When La3Ag2Au2Sn4 (Imm2) is calculated with r2SCAN+SOC (remark: doubtful: it includes the strain energy of another functional's geometry), the mixing energy relative to La3Ag4Sn4 and La3Au4Sn4 in the C2/m structure is -5.267 meV/atom.